Simulation summary

Crystal  Space group  Case  Functional  Result
Zr2N  P42/mnm, No. 136  face: (1 0 0)  r2SCAN  γ_(100) for the most stable termination 2.00 J/m2; work function of the most stable (100) termination 3.74 eV
MnO2  I4/m  face: (1 0 0)  r2SCAN  γ_(100) for the most stable termination 1.01 J/m2
Mn2CoAl  F-43m  face: (1 0 0)  r2SCAN  γ_(100) for the most stable termination 1.65 J/m2; work function of the most stable (100) termination 3.99 eV
Ni3Ca2O8  C2/m, No. 12  face: (1 0 0)  r2SCAN  γ_(100) for the most stable termination 1.14 J/m2
Zr7Te  Fm-3m, No. 225  face: (1 0 0)  r2SCAN  γ_(100) for the most stable termination 1.03 J/m2; work function of the most stable (100) termination 4.39 eV
WMoC2  Pmm2  face: (1 0 0)  r2SCAN  γ_(100) for the most stable termination 3.60 J/m2; work function of the most stable (100) termination 4.90 eV
Zn3Ta  Pm-3m, No. 221  face: (1 0 0)  r2SCAN  γ_(100) for the most stable termination 1.23 J/m2; work function of the most stable (100) termination 4.15 eV
NbSe4  P4/mcc, No. 124  face: (1 0 0)  r2SCAN+rVV10  γ_(100) for the most stable termination 0.23 J/m2